Computed values

Within DFT (r2SCAN), an O atom (of a hydroxyl; neighbours In at 2.23 Å (which has 6 O), In at 2.26 Å (5 O), In at 2.28 Å (5 O); H at 0.984 Å; 0.98 Å from the defect) at interstitial H (charge +1; as a hydroxyl; nearest metals In at 2.4 Å, In at 2.6 Å, Zn at 2.8 Å, In at 2.8 Å and In at 2.8 Å) in amorphous In-Zn oxide (In:Zn = 5:1) (remark: such values missed their lab check; a learned potential made the glass) is found to have a quadrupole coupling C_Q of ¹⁷O of -5.11 MHz and a field-gradient asymmetry η of 0.45.
Within DFT (r2SCAN), an O atom (bonded to 3 In and 1 Ga at 2.11 to 2.26 Å) in a-In–Ga–Zn–O with cation ratio In:Ga:Zn = 2:3:1 (defect-free, quenched sample 6) (remark: such values missed their lab check; a learned potential made the glass) is found to have a quadrupole coupling C_Q of ¹⁷O of 2.88 MHz and a field-gradient asymmetry η of 0.27.
Within LAK on r2SCAN geometries, an O atom (of a hydroxyl; neighbours Zn at 2.03 Å (which has 4 O), In at 2.28 Å (5 O), In at 2.28 Å (5 O); H at 0.986 Å; 0.99 Å from the defect) at an O vacancy holding two H (charge 0; as one H on metal and a hydroxyl; the missing O was bonded to 2 In and 1 Ga; nearest metals Ga at 1.9 Å, In at 2.3 Å, In at 2.5 Å, Zn at 3.2 Å and Zn at 3.8 Å) in a-In–Ga–Zn–O with cation ratio In:Ga:Zn = 5:1:6 (remark: such values missed their lab check; a learned potential made the glass; it may ionize in a larger cell) is found to have a quadrupole coupling C_Q of ¹⁷O of -5.23 MHz and a field-gradient asymmetry η of 0.12.
Within HSE06 on r2SCAN geometries, an O atom (bonded to 3 In and 1 Ga at 1.94 to 2.41 Å) in a-In–Ga–Zn–O with cation ratio In:Ga:Zn = 3:1:1 (defect-free, quenched sample 8) (remark: such values missed their lab check; a learned potential made the glass; the sign means little, as η is near 1) is found to have a quadrupole coupling C_Q of ¹⁷O of 1.89 MHz.
An O atom (bonded to 1 In and 2 Ga; 3.25 Å from the defect) at an O vacancy holding one H (charge -1; as H on metal; the missing O was bonded to 1 In and 2 Ga; nearest metals Ga at 1.8 Å, In at 2.1 Å, Ga at 2.1 Å, Ga at 3.4 Å and Ga at 3.6 Å) in amorphous In-Ga-O with In:Ga = 1:5 was studied in LAK on r2SCAN geometries (remark: such values missed their lab check; a learned potential made the glass; metals trap two of the electrons, and in HSE06 such forms are almost never as stable as charge +1), where its quadrupole coupling C_Q of ¹⁷O equals 4.24 MHz.
An O atom (bonded to 1 Ga and 3 Zn; 2.83 Å from the defect) at an O vacancy holding one H (charge +1; as H on metal; the missing O was bonded to 2 Ga and 2 Zn; nearest metals Ga at 1.8 Å, Ga at 2.1 Å, Zn at 2.4 Å, Zn at 2.4 Å and Zn at 3.5 Å) in amorphous Ga-Zn-O with Ga:Zn = 1:1 was studied in LAK on r2SCAN geometries (remark: such values missed their lab check; a learned potential made the glass), where its quadrupole coupling C_Q of ¹⁷O equals -2.60 MHz.
Within DFT (r2SCAN), an O atom (bonded to 2 In and 1 Ga; 3.83 Å from the defect) at interstitial H (charge +1; as a hydroxyl; nearest metals Ga at 2.3 Å, Ga at 2.4 Å, In at 2.8 Å, Ga at 2.9 Å and In at 3.0 Å) in a-In–Ga–Zn–O with cation ratio In:Ga:Zn = 1:2:1 (remark: such values missed their lab check; a learned potential made the glass; includes a lasting rearrangement of the glass) is found to have a quadrupole coupling C_Q of ¹⁷O of 5.26 MHz and a field-gradient asymmetry η of 0.43.
Within DFT (r2SCAN), an O atom (bonded to 2 In and 1 Ga; to 3 In and 1 Ga without the defect; 2.70 Å from the defect) at an O vacancy (charge +2; the missing O was bonded to 1 In and 2 Ga; nearest metals Ga at 2.1 Å, Ga at 2.2 Å, In at 2.3 Å, Ga at 3.2 Å and In at 3.5 Å) in amorphous In-Ga-O with In:Ga = 2:1 (remark: such values missed their lab check; a learned potential made the glass) is found to have a quadrupole coupling C_Q of ¹⁷O of 4.84 MHz and a field-gradient asymmetry η of 0.49.